Simulation summary

r2SCAN-D4//ωB97X-D3(BJ) predicts that the gas-phase ion-pair formation e⁻ + CH2NH2 → NH2⁻ + CH2⁺ + e⁻ (parent molecule: aminomethyl radical) (remark: not checked against measurements) has a thermodynamic energy threshold E_thr at 0 K of 14.22 eV.

HSE06 on r2SCAN+rVV10 geometries predicts that a Ga-site vacancy defect within a 180° ferroelectric domain wall lying in the (213̄0) plane of wurtzite GaN (IDB* model, kink interval 2½ cells, step mechanism: kink motion, charge: -3, wall area per defect: 87 Å²) (remark: not checked against measurements; uncorrected for its images' field, which can attract the wall) has a trapping energy of the defect at the domain wall, positive if attractive of 0.582 eV and an abs(E_domain 1 − E_domain 2) of the defect of 0.000 eV.

scalar-relativistic r2SCAN predicts that an isolated neutral B–Ga atom pair (energies in the center-of-mass system, collision at zero impact parameter, lowest state found) (remark: not checked against measurements) has a distance of closest approach at 1000 eV of 0.3322 Å and a distance of closest approach at 3000 eV of 0.2029 Å.

r2SCAN predicts that an O atom (bonded to 3 In and 1 Zn; 3.87 Å from the defect) at an O vacancy (charge 0; the missing O was bonded to 2 In and 1 Ga; nearest metals Ga at 1.4 Å, In at 1.7 Å, In at 2.3 Å, Ga at 3.3 Å and Zn at 3.8 Å) in reduced-density amorphous InGaZnO₄ (ρ = 4.75 g cm⁻³) (remark: such values missed their lab check; a learned potential made the glass) has a C_Q(¹⁷O) of -0.87 MHz and an electric-field-gradient (EFG) asymmetry η of 0.61.

ωB97M-V without VV10//ωB97X-D3(BJ) predicts that gaseous AlBr3(SMe2) (name: tribromo(dimethyl sulfide)aluminium) has a permanent electric dipole moment of 6.12 D.

r2SCAN+rVV10 predicts that wurtzite AlN with Si on 6.25% of the cation sites and compensating vacancies on 2.08% of the cation sites ((0001) film at -3% biaxial strain, one quasi-random Al44Si3N48 cell) (remark: this method missed its lab check) has an electromechanical coupling coefficient k_t² of 2.9 %.

ωB97X-D3(BJ) predicts that gaseous Sb(CF3)3 (name: tris(trifluoromethyl)antimony) has a distance from the antimony centre to a ligand carbon atom of 2.199 Å and a C-Sb-C bond angle of 93 °.

r2SCAN+rVV10 predicts that one Xe atom in hydrogenated amorphous silicon carbonitride (a-SiCN:H, 39 at.% H, Si₃₆N₂₂C₂₈H₅₄ cell) (at the transition state in the bottleneck of one simulation cell, centered 1.57 Å from the nearest atom of the unperturbed glass, shortest contact Xe···H 2.81 Å) (remark: the glass is a bond-switching model) has a highest harmonic frequency of the guest (host atoms fixed) of 90 cm⁻¹ and a 2nd highest harmonic frequency of the guest (host atoms fixed) of 60 cm⁻¹.